Simulation summary

HgSrSi [P63/mmc] by PBEsol -> lowest zone-centre optic mode frequency (negative when imaginary) 42.27 cm⁻¹